Simulation summary

With ωB97X-D3(BJ), we obtain for the prereaction complex for the ligand exchange PtF$_{6}$(g) + SiH$_{3}$N(CH$_{3}$)$_{2}$(g) → Pt(N(CH$_{3}$)$_{2}$)F$_{5}$(g) + SiH$_{3}$F(g) (triplet) a separation of the silicon and fluorine atoms between which the reaction forms a bond of 2.25 Å and a MBO(Si–F) for the bond formed during the reaction of 0.23.